Simulation summary

When Hf4ZrS6Se4 (space group #156) (at 1 GPa) is calculated with r²SCAN+D3(BJ), the hole effective mass (harmonic mean over directions) is 0.340 m₀. We ran GGA-PBEsol on Mg2Zn3SSe4 (space group #160) (+3% biaxial strain in the (10-10) plane) and found that its hole effective mass (harmonic mean over directions) is 0.327 m₀, its E_strained − E_unstrained is 12.15 meV atom⁻¹ and its mean biaxial stress (tension positive) is 2.808 GPa. We ran GGA-PBEsol on ordered GaAs0.875Sb0.125 (space group #121) (remark: doubtful: the gap is so narrow that the bands may be inverted) and found that its hole effective mass (harmonic mean over directions) is 0.049 m₀. When Cd4SSe3 (space group Pmm2) (on the lattice of Hg4SSe3) is calculated with GGA-PBEsol, the hole effective mass (harmonic mean over directions) is 0.172 m₀. We ran r²SCAN+D3(BJ) on NaS2TaO7 (space group #63) and found that its hole effective mass (harmonic mean over directions) is 1.180 m₀ and its median optical transition energy E_med is 8.106 eV. We ran r²SCAN on ScB4N5 (space group #82) and found that its hole effective mass (harmonic mean over directions) is 1.578 m₀, its Hill shear modulus is 150.8 GPa, its VRH Young's modulus is 387.6 GPa, its c11 is 465.6 GPa and its c12 is 210.8 GPa. We ran r²SCAN+D3(BJ) on C7H5ClO2 (space group #4) (remark: doubtful) and found that its hole effective mass (harmonic mean over directions) is 2.733 m₀. We ran MS0 on elemental nitrogen (space group #71) (at 3 GPa) (remark: doubtful) and found that its hole effective mass (harmonic mean over directions) is 3.437 m₀. We ran GGA-PBEsol on Ba2AuN (space group #166) (remark: doubtful) and found that its hole effective mass (harmonic mean over directions) is 0.437 m₀. When C6Al2Cl10N2S4 (space group #2) (at 0.5 GPa) is calculated with LDA, the hole effective mass (harmonic mean over directions) is 2.635 m₀. We ran AM05 on Lu2SSe2 (space group #71) (-1% uniaxial strain along [001]) and found that its hole effective mass (harmonic mean over directions) is 0.329 m₀. We ran BEEF-vdW on Ti3Ni3PtBi4 (space group Cm) (remark: doubtful: the gap is so narrow that the bands may be inverted) and found that its hole effective mass (harmonic mean over directions) is 0.760 m₀. We ran r²SCAN on Cs2NaScCl6 double perovskite (space group Fm-3m) (+2% biaxial strain in the (001) plane) (remark: doubtful) and found that its hole effective mass (harmonic mean over directions) is 1.845 m₀. When Ba3Hf2S7 (space group I4/mmm) (+2.4% shear strain between [110] and [001]) is calculated with MS1, the hole effective mass (harmonic mean over directions) is 0.834 m₀. When C8H10N14O4 (space group P-1) (+2% biaxial strain in the (001) plane, other dimensions held) is calculated with rVV10, the hole effective mass (harmonic mean over directions) is 2.707 m₀, the E_strained − E_unstrained is 0.940 meV atom⁻¹ and the mean biaxial stress (tension positive) is 0.703 GPa. When Te2SeSO8 (space group #8) (-1.6% uniaxial strain along [100]) is calculated with GGA-PBEsol (remark: doubtful), the hole effective mass (harmonic mean over directions) is 2.632 m₀.